Calculated properties

Formula & Space group & Method & Remark & Result \\
\hline
Nb$_3$WSeTe$_7$ & Cm, monoclinic & rVV10 & - & lattice constant a 6.351 Å; lattice constant b 3.667 Å; lattice constant c 27.79 Å \\
CaCd$_2$SbBr$_3$ & P4/mmm, tetragonal & mBEEF & doubtful: the cell and its end members may not have kept one structure & energy of mixing from Ca3SbBr3 and Cd3SbBr3 in the Pm-3m structure -29.51 meV/atom \\